{"compound": "NbFeSi", "space_group": "P21/m", "method": "DFT (r2SCAN)", "orbital-resolved DOS at E_F for Nb 4d (eV⁻¹ per Nb atom)": 0.68, "orbital-resolved DOS at E_F for Fe 3d (eV⁻¹ per Fe atom)": 0.73, "orbital-resolved DOS at E_F for Si 3p (eV⁻¹ per Si atom)": 0.11}
{"compound": "Cu1 Ni2 Sc2", "space_group": "C2/c, #15", "method": "DFT (r2SCAN)", "orbital-resolved DOS at E_F for Sc 3d (eV⁻¹ per Sc atom)": 0.73, "orbital-resolved DOS at E_F for Ni 3d (eV⁻¹ per Ni atom)": 0.34, "orbital-resolved DOS at E_F for Cu 3d (eV⁻¹ per Cu atom)": 0.098}